DFT results

With r2SCAN+rVV10, we obtain for Tl4PuS4 in C2/m a μ_0M of 0.19 T. Calculations on RbGaSi3O8 in P-1 with r2SCAN meta-GGA yield a bulk modulus (K) of 48.7 GPa. With r2SCAN+U, we obtain for AgNi(CO3)2 in C2/c an elastic tensor component C44 of 29.3 GPa, an elastic tensor component C55 of 51.1 GPa, an elastic tensor component C66 of 38.2 GPa, an elastic tensor component C15 of 23.7 GPa, an elastic tensor component C25 of 12.7 GPa and an elastic tensor component C35 of 45.1 GPa. Calculations on Cs5USe5 in C2/m with HSE06 hybrid DFT yield a calculated VBM–CBM gap of 1.79 eV.